Simulation summary

Within harmonic transition-state theory on optB88-vdW//rev-vdW-DF2, the reaction NbH3Cp2* → NbH2Cp2* + H* on Si-terminated NbSi2(10-12) precovered with 4.9 I per nm² (2.05 nm² cell) (remark: the same calculation in rev-vdW-DF2 missed its lab check on clean surfaces' barriers; the surface itself rearranges; the barrier may be far too high, as the path may not begin at the reactant's lowest pose; the layer rearranges into a higher form than its reference, and a lower one may exist; may be too fast, as any rise to the separated fragments isn't counted) is found to have a base-10 logarithm of the forward reaction rate constant in s⁻¹ at 200 °C of -8.2, a base-10 logarithm of the forward reaction rate constant in s⁻¹ at 300 °C of -4.8 and a base-10 logarithm of the forward reaction rate constant in s⁻¹ at 400 °C of -2.4.
Within r2SCAN with half a core hole, an O atom (neighbours Ga at 1.86 Å (which has 4 O), Zn at 1.97 Å (4 O), Ga at 2.14 Å (5 O), In at 2.37 Å (6 O)) in amorphous In-Ga-Zn oxide (In:Ga:Zn = 1:2:1) (defect-free, quenched sample 3, 1 eV broadening, energy scale calibrated to ZnO's measured peak) (remark: such values missed their lab check; a learned potential made the glass) is found to have a leading-edge position of the O K-edge XAS at σ_abs = 0.25 Mb of 532.07 eV, an O K-edge XAS intensity-weighted average energy (IWAE, 528–548 eV) of 538.91 eV, an energy position of peak 1 of 3 in the O K-edge X-ray absorption near-edge structure of 535.9 eV, a position of the 2nd of 3 oxygen K-edge absorption peaks of 540.2 eV and a photon energy at the 3rd of 3 O K-edge absorption maxima of 545.3 eV.